Computed values

Crystal; Symmetry; Case; Functional; Remark; Result
GaAuLaCa; F-43m; -; r2SCAN meta-GGA; -; "unit cell dimension a 7.424 Å; density ρ 7.234 g/cm³; average nearest-neighbor distance ⟨d_NN⟩ 3.215 Å"
FeGe2SeTe2; C2/m; -; TM; doubtful: the cell's symmetry or starting geometry may have kept it from a lower structure; net spin moment 0.00 μ_B/atom
SnZn3SeTe3; R3m; -; HISS; -; computed bandgap energy 0.00 eV
ZrTi5S8; Cmmm; -3% uniaxial strain along [001]; r2SCAN meta-GGA; -; "maximum distance from Ti to its first-shell neighbors 2.509 Å; strain averaged over the two transverse directions 0.971 %"
CdAg2SiS3Te; Cm; -; PET-MAD-S 1.6 (machine-learned potential); -; lowest Γ-point phonon frequency excluding acoustic modes (imaginary reported as negative) 40.41 cm⁻¹
PbZr2La; Cmcm; -; WC; -; density of states within about 0.2 eV of the Fermi energy 1.112 states/eV per atom
Rb2FeBr5; I4mm; -; r2SCAN meta-GGA; not the ground state; atomic volume 36.6 Å³/atom
CoTaHfSi2; I-4m2; -; SevenNet-0 (machine-learned potential); -; formation energy -0.54 eV/atom
Ga2Ag2MgSr; P-3m1; -; r2SCAN meta-GGA; -; atomic volume 21.9 Å³/atom
CoIrHfSc; F-43m; +2% equibiaxial strain in (110); r2SCAN meta-GGA; -; net spin moment 0.26 μ_B/atom
Zr4CoGa3; Pmm2; -; BEEF-vdW; -; density of states within about 0.2 eV of the Fermi energy 0.733 states/eV per atom
SnSi6C2Ge5; R3m; at 6 GPa; GFN1-xTB (tight binding); -; density of states within about 0.4 eV of the Fermi energy 0.115 states/eV per atom
SnCuRuSc; F-43m; cell parameters taken from ScCoCuSn; DFT-LDA; -; "density of states within about 0.2 eV of the Fermi energy 0.656 states/eV per atom; average Fermi velocity 4.313 10⁵ m/s"
NbBi2CsSe6; C2/m; -; r2SCAN meta-GGA; doubtful: it includes the strain energy of another functional's geometry; formation energy -0.70 eV/atom
La4PdO7; C2/m; +0.5% uniaxial strain along [001]; MS1; -; computed direct gap E_g,dir 1.421 eV
Ga2CaTe4; P-42m; -; DFT (PBEsol); -; computed bandgap energy 0.46 eV
ReMoSe4; -; nanosheet; r2SCAN meta-GGA; -; density of states within about 0.2 eV of the Fermi energy 0.506 states/eV per atom
AuCa2O2Cl; R-3m; +2% equibiaxial strain in (0001); r2SCAN meta-GGA; -; "total energy per atom referenced to zero strain 5.948 meV/atom; average in-plane stress (σ_xx + σ_yy)/2 (tensile > 0) 2.467 GPa"
sodium hexafluorotantalate (NaTaF6); P42/mcm; +2.25% [001]/[110] shear strain; r2SCANh; -; computed bandgap energy 7.97 eV
Cu2ZnPbTe4; Aem2; -; MACE-MPA-0 (machine-learned potential); -; "G_VRH 8.31 GPa; Young's modulus E in the Hill approximation 23.11 GPa; Poisson's ratio (Hill) 0.391; isotropic aggregate V_P 2.746 km/s; S-wave velocity of the polycrystalline material 1.164 km/s; Debye temperature derived from elastic moduli 125.0 K"
Pd2CeCaAs2; P-3m1; -; PET-OMat-S (machine-learned potential); -; lowest Γ-point phonon frequency excluding acoustic modes (imaginary reported as negative) 69.06 cm⁻¹
NbTi7S8; P-6m2; -; r2SCAN meta-GGA; -; "density ρ 4.750 g/cm³; average nearest-neighbor distance ⟨d_NN⟩ 2.478 Å; unit cell dimension a 6.551 Å; unit-cell parameter c 6.437 Å; average of the 6 shortest interatomic distances from the Nb site 2.504 Å"
NbHfCS; P-6m2; -; HSE06 hybrid DFT; -; density of states within about 0.4 eV of the Fermi energy 0.261 states/eV per atom
V3Mo5; Cmmm; -; v2-sregTM; -; density of states within about 0.2 eV of the Fermi energy 0.536 states/eV per atom